DFT results

Task: estimate the RPBE + transition-state theory with a kT/h prefactor result for near-interface trivalent silicon (two Si back bonds, one O back bond), HfO$_2$ on Si(001) (0.6 Å into the Si from interface 2, the lower (001) face of Si against HfO2, total charge 0, reaction: Si-H + H2O → Si-OH + H2) (remark: one path at one site in one model; not checked against measurements).
Answer: log10 of the zero-point-corrected forward rate per second (at 125 °C) -4.4, log10 of the zero-point-corrected forward rate per second (at 400 °C) 2.9, log10 of the zero-point-corrected reverse rate per second (at 125 °C) -17.2 and log10 of the zero-point-corrected reverse rate per second (at 400 °C) -4.6

Task: estimate the r2SCAN result for Sn on Hf's site next to a vacancy of O in monoclinic HfO2 (P21/c) (charge -2, on the O site with 3 Hf at 2.04 to 2.14 Å) (remark: such values missed their lab check, which had only other elements; the frozen core may make Hf's shifts 10 to 20% too large).
Answer: initial-state Hf 4f binding-energy shift from the perfect crystal (one atom 2.5 Å from the defect's centre) -0.68 eV, initial-state Hf 4f binding-energy shift from the perfect crystal (one atom 2.6 Å from the defect's centre) -0.20 eV, initial-state Hf 4f binding-energy shift from the perfect crystal (one atom 3.8 Å from the defect's centre) -0.54 eV and initial-state Hf 4f binding-energy shift from the perfect crystal (one atom 4.0 Å from the defect's centre) -0.51 eV

Task: estimate the HISS result for N_O defect near the interface between amorphous Al$_2$O$_3$ and the amorphous InGaZn$_4$O$_7$ beneath it (layer: amorphous InGaZn$_4$O$_7$, distance from interface 1: 6.4 Å, bonded atoms: 1 Ga + 1 In + 2 Zn) (remark: one site in one model; includes a wider rearrangement of the stack; not converged with the cell's size; the same calculation in HSE06 missed its lab check).
Answer: effective correlation energy U (charge +3) 0.00 eV and effective correlation energy U (charge +2) 0.26 eV

Q: What does r²SCAN+rVV10//rev-vdW-DF2 give for Cu(Me-amd) adsorbed on Al-terminated θ-CuAl2(001) precovered with 6.2 C2H5 per nm² (1.46 nm² cell, Me-amd: N,N'-dimethylacetamidinate) (remark: the same calculation in rev-vdW-DF2 missed its lab check on clean surfaces; the surface itself rearranges; the layer rearranges into a higher form than its reference, and a lower one may exist; the layer has a lower arrangement that the search missed)?
A: The adsorption energy (negative if bound) is -3.31 eV.